DFT results

GFN1-xTB (tight binding) gives W2MoS6 [P3m1] (+3% biaxial strain in the (0001) plane) (remark: doubtful: it relaxed to a cell whose proportions differ from the given one's by over 8%) a strain energy per atom of 20.39 meV atom⁻¹ and an average in-plane stress (tensile positive) of 6.079 GPa.